First-principles data

Hf₂SrBaO₆ [I4̄2m, no. 121] ((110) plane strained biaxially by -2%) was studied in PET-OMAD-S (machine-learned potential), where its E_strained − E_unstrained equals 13.48 meV/atom and its direction-averaged in-plane stress σ_ip (positive for tension) equals -8.056 GPa. Within LDA, In2GaAlO6 [Cm] is found to have an E_f of -2.16 eV per atom. AlNbO4 [P-4m2] was studied in PET-OMAD-S (machine-learned potential), where its average volume per atom equals 9.8 Å³/atom. Within rSCAN, Sn₅C₃Ge₂ [R3m, no. 160] is found to have a near-Fermi-level density of states (DOS, window half-width ≈ 0.2 eV) of 0.200 states/eV per atom. BeHfSi [P63/mmc] was studied in WC, where its average volume per atom equals 13.9 Å³/atom. An isolated sheet of SnZrO₄ was studied in LDA, where its IP equals 8.27 eV. Within MACE-MPA-0 (machine-learned potential), Ti₃HfSi₄ [Pm, no. 6] ((001) plane strained biaxially by -2%) is found to have an E_strained − E_unstrained of 9.781 meV/atom and a direction-averaged in-plane stress σ_ip (positive for tension) of -5.131 GPa. Within PBEsol, WTa₂ZrC₄ [Cmmm, no. 65] ((010) plane strained biaxially by +3%) is found to have a near-Fermi-level density of states (DOS, window half-width ≈ 0.2 eV) of 0.335 states/eV per atom.